Calculated properties

Formula	Symmetry	Method	Remark	Energy of mixing from ZnAl5 and InAl5 in the Cmmm structure [meV/atom]
Al10InZn	No. 12	vdW-DF-cx	doubtful: it includes the strain energy of another functional's geometry	10.46